Simulation summary

Q: What does PBE+D3(BJ) give for PbTiI<sub>6</sub> in R3?
A: The elastic constant C13 is 6.39 GPa, the elastic constant C33 is 22.80 GPa, the elastic constant C44 is 8.11 GPa and the Poisson's ratio (Hill average) is 0.255.

Task: estimate the PBE result for LaFeZn<sub>2</sub> in P4/mmm (remark: not the ground state).
Answer: magnetic moment 0.54 μB per atom

Task: estimate the SevenNet-l3i5 (machine-learned potential) result for SrCdPb2S6 in I-42m (remark: without LO-TO splitting).
Answer: highest zone-center phonon 550 cm⁻¹

Task: estimate the PBE result for Ba<sub>2</sub>BiSbO<sub>6</sub> in Fm-3m (+2.4% biaxial strain in the (001) plane).
Answer: calculated band gap 1.49 eV

Q: What does r²SCAN give for Cs<sub>4</sub>BiVCl<sub>12</sub> in R-3m?
A: The calculated band gap is 0.00 eV.

Task: estimate the r²SCAN result for CuNi<sub>3</sub>Ag<sub>2</sub>Sn<sub>2</sub> in Pmm2 (remark: doubtful: it includes the strain energy of another functional's geometry).
Answer: formation energy 0.03 eV per atom

Task: estimate the SevenNet-l3i5 (machine-learned potential) result for AuCo<sub>2</sub>Sn in P-6m2 (remark: without LO-TO splitting).
Answer: highest zone-center phonon 213 cm⁻¹

Task: estimate the rev-vdW-DF2 result for ZrSiCSn in P3m1.
Answer: density of states within about 0.4 eV of the Fermi level 0.460 states/eV per atom